coloradoite (HgTe), germanium at the mercury position (Ge_Hg), substitution level 1/16 | r2SCAN+rVV10 | substitution energy E_sub: 1.09 eV
tetragonal Mg₂LaPt₂ (I4/mmm), cobalt at the platinum position (Co_Pt), substitution level 1/10 | PET-OMat-S (machine-learned potential) | substitution energy E_sub: 2.42 eV
C14 TaCo2 (P63/mmc), Sc substituting for Ta, 1 in 12 | HSE06 (remark: doubtful) | substitution energy E_sub: -0.32 eV
full-Heusler Co₂FeSi, antimony at the cobalt position (Sb_Co), substitution level 1/16 | MACE-MPA-0 (machine-learned potential) | substitution energy E_sub: 3.93 eV
triclinic Li₃VOF₅ (P1), iron at the vanadium position (Fe_V), substitution level 1/4 | r2SCAN+rVV10 (remark: doubtful: it includes the strain energy of another functional's geometry) | substitution energy E_sub: 4.50 eV
monoclinic Ba₂SrNBi (P2/m), tin at the bismuth position (Sn_Bi), substitution level 1/6 | PET-OMat-S (machine-learned potential) | substitution energy E_sub: 0.91 eV
monoclinic NbI₅ (P2₁/c), sulfur at the iodine position (S_I) (site 2 of 5), substitution level 1/20 | r2SCAN+D3(BJ) | substitution energy E_sub: 0.99 eV
monoclinic PbSnSSe (P2/m), indium at the lead position (In_Pb) (next to 4 S and 2 Se), substitution level 1/8 | r2SCAN+rVV10 (remark: doubtful: the cells may differ in a second way, such as a distortion that only some of them made, so their differences needn't come from the stated change) | substitution energy E_sub: 0.28 eV
1T-PtSe₂ (P3̄m1), lithium at the platinum position (Li_Pt), substitution level 1/9 | rVV10 | substitution energy E_sub: -0.04 eV
monoclinic TaW₃Mo₃N₇ (Cm), chromium at the molybdenum position (Cr_Mo) (site 1 of 3), substitution level 1/9 | HSE06 | substitution energy E_sub: -1.22 eV
tetragonal TaZnAl₂ (P4/mmm), molybdenum at the tantalum position (Mo_Ta), substitution level 1/8 | r2SCAN | substitution energy E_sub: 0.37 eV
Rh3Bi2S2 (R-3m), Mn substituting for Rh, 1 in 12 | r2SCAN | substitution energy E_sub: -0.24 eV